Within DFT-PBEsol, a (110) film of ZnSnSb2 (about 9 Å thick) is found to have an electron affinity of 4.5 eV.